C4Br6 (C2/m)
functional: DFT (LDA)
volume: 25.5 Å³ per atom